{"formula": "Fe2 Mn1 Sn1", "sg": "Fm3̄m, No. 225", "xc": "PBEsol", "remark": "not the ground state", "volumetric mass density [g/cm^3]": 9.367, "nearest-neighbor distance averaged over all atoms [Å]": 2.542, "a-axis length [Å]": 5.871, "mean bond length between the Sn site and its 8 nearest neighbours [Å]": 2.542}
{"formula": "silver aluminium diselenide", "sg": "P3m1, No. 156", "case": "uniaxially strained by +1.5% along [11̄00]", "xc": "HSE06", "lowest zone-center optical phonon frequency (negative if imaginary) [cm-1]": 35.78}
{"formula": "Al4 As2 P1 Sb1", "sg": "R3m, No. 160", "case": "under 1.5 GPa pressure", "xc": "HSE06", "calculated electronic band gap [eV]": 0.99}
{"formula": "Cd4 Mn1 Se2 Te3", "sg": "Imm2, No. 44", "xc": "PBEsol", "remark": "not the ground state", "total magnetic moment per atom [μB per atom]": 0.50}